Simulation summary

We ran DFT-PBEsol on InHfF5 [Imm2, no. 44] (remark: doubtful: the cell may not be fully relaxed; without LO-TO splitting) and found that its highest-frequency Γ mode without LO–TO splitting is 590 cm-1.

When CdZn4O5 [R3m, no. 160] is calculated with DFT-r2SCAN, the conduction-band effective mass is 0.14 m_e.